compound & system & functional & lowest Wiberg bond order from Ti to the ligand's phenolic O & highest Wiberg bond order from Ti to the ligand's phenolic O & WBI_min(Ti–OH) & WBI_max(Ti–OH) & Ti–O(water) Wiberg bond order \\
\hline
aqueous [Ti(C$_{6}$H$_{4}$O$_{2}$)(OH)$_{3}$(H$_{2}$O)]⁻ ion & distorted octahedral, singlet, ligand bound by 2 phenolic O; ligand, in any protonation state: catecholate & ωB97M-V/SMD//B3LYP-D4 with no outer waters & 0.55 & 0.61 & 0.84 & 0.88 & 0.18 \\